Relaxed structures from a DFT study of the aqueous equilibrium [Y(H3SiO4)(H2O)7]²⁺ ⇌ [Y(H3SiO4)(OH)(H2O)6]⁺ + H⁺; ligand, in any protonation state: silicate

They can include metastable forms and fragments. Learned potentials proposed many of the starting structures.

A dissolved species (16 H, 11 O, 1 Si and 1 Y atoms, charge +1, singlet), relaxed in B3LYP-D4 in a continuum of water:
29
pbc="F F F"
Y 0.106 0.568 0.308
O -1.114 -0.695 -1.053
Si -0.765 -2.153 -1.587
O -1.565 -2.65 -2.945
O -1.151 -3.187 -0.325
O 0.817 -2.327 -1.992
O -1.65 2.09 -0.566
O -1.227 1.417 2.188
O 0.978 1.443 -1.861
O 1.518 0.531 2.368
O 1.899 -0.611 -0.318
O 0.947 2.863 0.594
O -0.496 -1.394 1.664
H 2.396 -1.082 0.365
H 1.702 0.819 -2.036
H -1.41 3.024 -0.675
H -0.724 -2.187 1.126
H 2.472 0.558 2.197
H 1.449 3.179 -0.174
H -2.046 1.861 1.916
H 1.37 -1.72 -1.398
H -0.89 -4.117 -0.398
H -2.528 -2.727 -2.89
H -2.013 1.813 -1.422
H 0.373 1.353 -2.615
H -1.497 0.753 2.842
H 0.18 -1.676 2.299
H 1.513 3.029 1.365
H 1.355 1.226 3.025

A dissolved species (14 H, 10 O, 1 Si and 1 Y atoms, charge +1, singlet), relaxed in B3LYP-D4 in a continuum of water:
26
pbc="F F F"
Y -0.402 0.473 -0.317
O 1.648 -0.351 -0.317
Si 2.434 -1.055 0.877
O 4.064 -1.229 0.688
O 2.288 -0.235 2.291
O 1.744 -2.577 1.009
O 0.728 1.691 -2.074
O -1.673 -0.247 -2.256
O -1.447 2.652 -0.632
O -2.676 0.336 0.602
O -0.756 -1.871 0.139
O 0.061 1.052 1.746
H 1.977 -3.129 1.769
H -2.742 0.051 1.528
H 1.47 1.228 -2.493
H -2.437 -0.835 -2.138
H 4.37 -1.815 -0.02
H -0.584 1.353 2.399
H 0.042 -2.32 0.508
H -0.875 3.434 -0.704
H 1.442 0.314 2.263
H -1.502 -2.122 0.704
H -2.135 2.889 0.01
H 0.23 2.108 -2.795
H -1.953 0.418 -2.906
H -3.317 -0.211 0.12

A dissolved species (12 H, 9 O, 1 Si and 1 Y atoms, charge +1, singlet), relaxed in B3LYP-D4 in a continuum of water:
23
pbc="F F F"
Y -0.391 -0.596 1.038
O 1.493 -0.335 -0.05
Si 1.885 0.143 -1.51
O 1.321 1.699 -1.671
O 1.118 -0.856 -2.59
O 3.475 0.081 -1.924
O -2.771 -0.377 1.323
O -0.206 -2.354 2.157
O 0.085 0.755 2.929
O -1.065 -1.543 -1.054
O -0.808 1.61 0.09
H -0.426 -1.391 -1.79
H -0.142 -3.137 2.711
H -1.683 1.85 -0.25
H 1.423 2.168 -2.512
H -0.115 1.704 2.962
H -3.193 -0.827 2.073
H 1.194 -0.7 -3.543
H 4.089 0.683 -1.478
H -0.16 1.848 -0.613
H -3.191 0.497 1.269
H -1.947 -1.35 -1.408
H 0.018 0.428 3.84

A dissolved species (14 H, 10 O, 1 Si and 1 Y atoms, charge +1, singlet), relaxed in B3LYP-D4 in a continuum of water:
26
pbc="F F F"
Y -0.075 0.237 0.151
O 1.227 -1.487 0.763
Si 1.411 -2.114 -0.719
O 0.937 -3.705 -0.851
O 0.562 -1.086 -1.634
O 2.998 -2.298 -1.187
O -1.158 0.892 -1.997
O 1.598 1.629 -0.92
O -2.02 -1.196 -0.072
O -0.958 -0.22 2.405
O 1.232 1.451 1.839
O -1.48 2.168 0.602
H 0.013 -3.885 -0.628
H 3.528 -1.488 -1.199
H -0.881 1.739 -2.379
H -0.62 0.206 -2.446
H 1.703 2.558 -0.662
H 1.589 1.624 -1.89
H -2.374 -1.317 -0.967
H -2.789 -1.039 0.499
H -1.9 -0.053 2.566
H -0.802 -1.129 2.707
H 1.439 2.389 1.704
H 0.807 1.4 2.71
H -2.293 2.305 0.09
H -1.695 2.42 1.514

A dissolved species with 12 outer waters (40 H, 23 O, 1 Si and 1 Y atoms, charge +1, singlet), relaxed in B3LYP-D4 in a continuum of water:
65
pbc="F F F"
Y -0.059 0.511 0.058
O -1.369 -0.754 -1.257
Si -1.051 -2.182 -1.91
O -1.955 -2.579 -3.213
O -1.208 -3.307 -0.704
O 0.513 -2.211 -2.477
O -1.771 2.157 -0.659
O -1.769 0.775 1.747
O 0.817 1.48 -2.075
O 1.456 0.481 2.028
O 1.693 -0.806 -0.655
O 0.696 2.817 0.58
O -0.224 -1.666 1.299
H 1.981 -1.426 0.029
H 1.798 1.472 -1.98
H -1.491 2.89 -1.237
H -0.659 -2.382 0.786
H 1.735 -0.435 2.184
H 0.53 3.441 -0.161
H -1.708 1.678 2.131
H 1.105 -1.707 -1.807
H -0.865 -4.223 -0.871
H -2.893 -2.26 -3.263
H -2.562 1.741 -1.064
H 0.648 0.941 -2.891
H -1.699 0.164 2.516
H -0.623 -1.641 2.191
H 1.676 2.82 0.735
H 1.086 0.793 2.9
O -0.931 3.203 2.762
H -0.314 3.251 1.994
H -1.317 4.086 2.865
O 1.974 2.186 6.353
H 2.075 1.529 7.06
H 2.88 2.357 6.049
O 0.336 1.317 4.32
H 0.922 1.634 5.049
H -0.134 2.103 3.962
O 3.339 2.324 1.065
H 2.904 1.598 1.56
H 3.535 1.911 0.192
O -4.459 -1.541 -3.367
H -5.153 -2.11 -3
H -4.338 -0.82 -2.701
O -1.158 -0.913 3.839
H -0.623 -0.178 4.224
H -1.814 -1.159 4.507
O 1.574 -4.658 -3.077
H 1.266 -3.735 -2.895
H 2.507 -4.671 -2.815
O -0.192 -5.757 -1.286
H 0.522 -5.472 -1.91
H 0.271 -6.163 -0.537
O -0.04 4.019 -1.814
H 0.239 4.747 -2.388
H 0.359 3.193 -2.179
O 3.425 0.986 -1.348
H 2.871 0.179 -1.072
H 4.134 0.662 -1.922
O -3.726 0.348 -1.499
H -4.232 0.206 -0.684
H -2.857 -0.144 -1.365
O 0.487 -0.099 -4.268
H 0.585 -0.95 -3.782
H 1.257 -0.048 -4.855

A dissolved species with 12 outer waters (42 H, 24 O, 1 Si and 1 Y atoms, charge +1, singlet), relaxed in B3LYP-D4 in a continuum of water:
68
pbc="F F F"
Y -0.032 0.504 0.463
O -1.256 -0.946 -0.732
Si -0.796 -2.356 -1.339
O -1.781 -2.933 -2.53
O -0.808 -3.465 -0.12
O 0.721 -2.215 -1.988
O -1.956 2.033 -0.21
O -1.559 0.72 2.263
O 0.523 1.5 -1.795
O 1.679 0.665 2.305
O 1.835 -0.532 -0.338
O 0.671 2.841 0.681
O 0.008 -1.662 1.836
H 2.292 -1.077 0.317
H 1.466 1.755 -1.684
H -1.676 2.721 -0.86
H -0.331 -2.42 1.309
H 2.38 1.273 2.023
H 1.621 2.854 0.452
H -2.022 1.567 2.434
H 1.278 -1.595 -1.397
H -0.494 -4.388 -0.31
H -2.04 -2.273 -3.227
H -2.629 1.5 -0.697
H 0.495 0.887 -2.573
H -1.43 0.259 3.121
H 0.937 -1.902 2.064
H 0.566 3.21 1.588
H 1.368 1.006 3.191
O 3.015 1.893 -0.643
H 2.79 0.934 -0.503
H 3.936 1.929 -0.979
O 0.723 1.523 4.649
H 0.266 2.303 4.262
H 0.052 0.818 4.734
O 5.652 2.001 -1.572
H 6.251 2.44 -0.949
H 5.764 2.492 -2.401
O 2.655 -1.882 2.553
H 2.798 -2.186 3.462
H 2.493 -0.912 2.621
O -0.828 -0.874 4.358
H -1.508 -1.405 4.798
H -0.548 -1.388 3.566
O -1.254 -5.53 -3.291
H -1.518 -4.598 -3.099
H -2.087 -6.008 -3.418
O 0.362 -0.26 -3.884
H 1.006 -0.185 -4.604
H 0.617 -1.06 -3.363
O -2.638 3.245 2.118
H -2.557 2.95 1.177
H -3.56 3.505 2.259
O -0.022 -5.942 -0.867
H -0.473 -5.932 -1.748
H -0.451 -6.655 -0.369
O -1.028 3.694 -2.201
H -0.343 2.982 -2.185
H -0.574 4.489 -1.884
O -0.157 3.708 3.175
H 0.006 4.609 3.493
H -1.1 3.69 2.888
O -2.376 -0.85 -4.184
H -1.453 -0.517 -4.217
H -2.803 -0.338 -3.463
O -3.35 0.247 -1.748
H -4.178 -0.155 -1.447
H -2.611 -0.303 -1.343
